Simulation summary

We ran r2SCAN+rVV10 on Ni2PdBr6 [P-31m] and found that its theoretical electronic band gap is 1.10 eV. When MnCs2F6 [Fm-3m, #225] is calculated with r2SCAN+U+rVV10 (remark: the magnetic order is undecided), the largest local moment is 2.50 Bohr magnetons, the volume magnetization μ0M is 0.20 T and the magnetic energy difference ΔE = E_other − EFM (lowest-energy other order) is 0.0 meV per magnetic atom.